[DFT-PBEsol] Hf3TaSn2 (space group #164), on the lattice of Ti3TaSn2: bulk modulus = 229 GPa
[PET-OMat-S (machine-learned potential)] TiTaRu2Si4 (space group P4mm): bulk modulus = 135 GPa
[EAM (force field)] TiNi4Pt5 (space group P4/mmm): bulk modulus = 201 GPa
[DFT-PBEsol] TaW5Nb (space group #42): bulk modulus = 284 GPa
[rVV10] C4Se6 (space group #14): bulk modulus = 16 GPa
[EAM (force field)] MoNi7 (space group #225): bulk modulus = 167 GPa
[DFT-r2SCAN] Fe5Pt3 (space group #139): bulk modulus = 202 GPa
[SevenNet-0 (machine-learned potential)] BeHg3STe3 (space group #160): bulk modulus = 41 GPa
[MACE-MPA-0 (machine-learned potential)] BaLa2O4 (space group #227): bulk modulus = 86 GPa
[PET-OMat-S (machine-learned potential)] Hf4MoSi3C8 (space group P3m1): bulk modulus = 163 GPa
[SevenNet-l3i5+D3(BJ) (machine-learned potential)] AuScO2 (space group R-3m): bulk modulus = 138 GPa
[MACE-MPA-0 (machine-learned potential)] Y2Os2CGe2 (space group C2/m): bulk modulus = 114 GPa